At the PET-OMat-S (machine-learned potential) level, In2GaAsP2 (Cm) shows a bulk modulus of 40 GPa.
At the rVV10 level, AlGa5Te6 (Cm) shows a bulk modulus of 26 GPa.
At the MACE-MPA-0 (machine-learned potential) level, Hg3Mg3Se5Te (P3m1) shows a bulk modulus of 39 GPa.
According to HSE06, HfRh4Zn2Si (P4/mmm) has a bulk modulus of 215 GPa.
At the PBEsol level, ZnFe3 (Pm-3m) shows a bulk modulus of 141 GPa.
According to HSE06, GeSb2Se2Te2 (R-3m) has a bulk modulus of 49 GPa.
According to HSE06, Au5Y (F-43m) has a bulk modulus of 126 GPa.
At the PBEsol level, Pt2TiYCa (I-4m2) shows a bulk modulus of 98 GPa.
At the MACE-MPA-0 (machine-learned potential) level, ZrGd3O (P-4m2) shows a bulk modulus of 83 GPa.
At the EAM (force field) level, Co4ZrMg (F-43m) shows a bulk modulus of 158 GPa.
According to SevenNet-l3i5 (machine-learned potential), W5HfTa2 (P-4m2) has a bulk modulus of 260 GPa.
At the PBEsol level, Y4AsBi3 (Cmmm) shows a bulk modulus of 65 GPa.
At the PBEsol level, Mo4Ta3 (R-3m) shows a bulk modulus of 252 GPa.
At the MACE-MPA-0 (machine-learned potential) level, TiWSi2C4 (P3m1) (remark: doubtful: the cell is unstable against strain in DFT) shows a bulk modulus of 173 GPa.
At the rVV10 level, In3GaSe3S (Cm) shows a bulk modulus of 29 GPa.
According to PBEsol, Ru3Nb2Mo (P4/mmm) has a bulk modulus of 264 GPa.